Simulation summary

At the DFT (r2SCAN) level, Ag2SbAsS4 in Imma shows an EFG tensor eigenvalue Vzz for Sb of -1.02 ×10²¹ V/m², a ηQ(Sb) of 0.21, a magnitude of CQ(Sb) of 13.4 MHz, a maximum antimony nuclear quadrupole resonance (NQR) frequency of 3.98 MHz, an EFG tensor eigenvalue Vzz for As of -0.31 ×10²¹ V/m² and a ηQ(As) of 0.89. According to r2SCAN+U, V₂Ti₄O₉ in Cc, No. 9 has a G of 80.0 GPa, a modulus of elasticity in tension of 211 GPa, a Poisson's ratio of 0.32, a D_calc of 4.58 g/cc, a hydrostatic bulk modulus of 197 GPa and a universal elastic anisotropy (AU) of 0.12. At the DFT (r2SCAN) level, ZnRhSc₃ in Cmcm, No. 63 shows an electronic density of states at the Fermi level N(EF) of 0.70 per eV per atom. According to DFT (r2SCAN), Zn₃Pt₁₂Rh in P4/mmm, No. 123 has an electronic density of states at the Fermi level N(EF) of 0.83 per eV per atom. At the DFT (r2SCAN) level, Ga₁₆Ir₇Sc₆ in Fm3̄m, No. 225 shows an ε1 at 633 nm of 1.1 and an ε2 at 633 nm of 18. According to r2SCAN+SOC, GePO₄F in Pnma, No. 62 has an electronic band gap at the r2SCAN+SOC level of 4.23 eV. According to DFT (r2SCAN), Cu₇Pt in Fm3̄m, No. 225 has an ε1 at 633 nm of -15 and an ε2 at 633 nm of 17. According to r2SCAN+rVV10, N₂S₃O₅ in P2₁/c, No. 14 has an average Bader volume of N of 15.7 Å³, an average Bader volume of S of 7.8 Å³ and an average Bader volume of O of 16.6 Å³. According to DFT (r2SCAN), OsBeCaO₅ in C2/c, No. 15 has a net magnetic moment μ of 0.00 μB per atom. At the r2SCAN+rVV10 level, HPOF₂ in Pbca, No. 61 shows an EFG tensor eigenvalue Vzz for H of 1.70 ×10²¹ V/m², a ηQ(H) of 0.02, a magnitude of CQ(H) of 0.117 MHz, a maximum hydrogen nuclear quadrupole resonance (NQR) frequency of 0.088 MHz, an EFG tensor eigenvalue Vzz for P of -11.5 ×10²¹ V/m² and a ηQ(P) of 0.61. At the DFT (r2SCAN) level, CoTmSi₂ in Cmcm, No. 63 shows an EFG tensor eigenvalue Vzz for Co of -0.67 ×10²¹ V/m², a ηQ(Co) of 0.75, a magnitude of CQ(Co) of 6.78 MHz and a maximum cobalt nuclear quadrupole resonance (NQR) frequency of 1.36 MHz. According to DFT (r2SCAN), Ga₃Sc₂ in Fdd2, No. 43 has a G of 53.3 GPa, a modulus of elasticity in tension of 133 GPa, a Poisson's ratio of 0.25, a D_calc of 5.43 g/cc, a hydrostatic bulk modulus of 88.8 GPa and a universal elastic anisotropy (AU) of 0.11. At the DFT (r2SCAN) level, ScNi4Al8 in I4/mmm (remark: metallic, and in good metals electrons carry most of the heat) shows a Pugh's ratio B/G of 1.49, a longitudinal sound velocity of 7.57 km/s, a shear-wave speed cs of 4.51 km/s, a mean sound velocity vm of 4.99 km/s, a Debye temperature of 620 K and a theoretical minimum κL of 1.6 W m⁻¹ K⁻¹. According to DFT (r2SCAN), Pd₄TiZr₅ in P4/mmm, No. 123 has a cell volume per atom of 18.9 Å^3/atom. According to r2SCAN+rVV10, C₅H₁₃KN₂O₉P₂ in P1̄, No. 2 has a compression modulus of 27 GPa. According to DFT (r2SCAN), ScFe₂Sr₃O₉ in P3̄m1, No. 164 has a mean combined spin moment of each Fe atom and the polarization it induces of 3.49 μB. According to r2SCAN+U, PuHfO3 in Pnma has a calculated energy gap of 0.45 eV. At the DFT (r2SCAN) level, RhCa₂O₄ in I4₁/acd, No. 142 shows a net magnetic moment μ of 0.14 μB per atom. At the DFT (r2SCAN) level, Au₃Pd₄Zr₂ in C2/m, No. 12 shows a perceptual lightness L* of 77, an a* coordinate in CIELAB color space of -3, a CIELAB b* of 2 and a CIELAB chroma C* of 3. At the DFT (r2SCAN) level, Bi₂TiZr₂Sc in I4mm, No. 107 shows a max. atomic-sphere spin moment ms of 1.40 μB. At the DFT (r2SCAN) level, AlGa₄Au₃Sr₂ in P4̄m2, No. 115 shows a density of states at the Fermi level with spin-orbit coupling of 0.39 per eV per atom. At the r2SCAN+U level, Fe₂YSr₃O₉ in P3̄m1, No. 164 shows a σ_abs/V for a small spherical nanoparticle in water at λ = 400–700 nm of 12 μm²/μm³ and a σ_abs/V for a small spherical nanoparticle in water at λ = 700–1350 nm of 13 μm²/μm³. At the r2SCAN+rVV10 level, Be₄P₆S₁₈ in C2/m, No. 12 shows a density of states effective mass of holes of 3.9 m_e, an effective density of states in the valence band at 300 K of 1.9e+20 cm^-3 and an energy offset between the first and second valence bands of 0.02 eV. According to DFT (r2SCAN), MnSr₂N₃ in P1̄, No. 2 has an average Bader volume of Sr of 17.3 Å³, an average Bader volume of Mn of 8.4 Å³ and an average Bader volume of N of 16.5 Å³.